DFT results

| Formula | Symmetry | System | Theory | Computed band gap [eV] | measured |
|---|---|---|---|---|---|
| CdI2-type tin diselenide | - | uniaxially strained by +1.5% along [112̄0] | revM11 | 5.16 | unstrained SnSe2 (P-3m1): band gap 1.02 eV |
| AlNiRuMn | F4̄3m | uniaxially strained by +0.75% along [001] | r2SCAN | 0.00 | - |